{"compound": "α-cristobalite SiO2 cut along the (101) plane and hydroxylated to 4.9 Q³ Si–OH groups per nm²", "system": "etch step (*O)ZrF3 + H2O(g) → *OH + ZrF3(OH)(g) (H2O breaking the last Zr-O back bond; once the site has reacted with 2 HF; Zr in place of the reacting Si atom; the site also has a dative bond to *OH), lateral cell size: 1.63 nm²", "method": "HSE06-D3(BJ)//r²SCAN+rVV10", "remark": "r2SCAN+rVV10 missed its lab check on barriers; in some methods the barrier is that of a needless saddle; the saddle may be that of another motion", "E(TS) − E(separated reactants) [eV]": 0.77, "reverse barrier (from the adsorbed state) [eV]": 1.64, "overall reaction barrier, taken as the greatest climb from any state to a later one on the energy profile including desorption [eV]": 2.30}